First-principles data

initially bare Ge(100), with buckled dimers (p(2×2)), then modified (added HBr: 0.8 per nm²), recoil ejection of GeBr from the surface, kick along the outward normal to the group GeBr as a whole, which has 3 Ge-Ge bonds to the surface and whose Ge lies 2.23 Å below the highest atom, 1.28 nm² cell at 0 K, one trajectory after a recoil of 7.327 eV by r2SCAN molecular dynamics -> rise of the GeBr (at 18.39 fs) 0.550 Å, rise of the GeBr (at 35.99 fs) 1.02 Å, rise of the GeBr (at 57.99 fs) 1.54 Å, rise of the GeBr (at 82.19 fs) 2.04 Å, rise of the GeBr (at 108.59 fs) 2.51 Å, rise of the GeBr (at 141.59 fs) 3.01 Å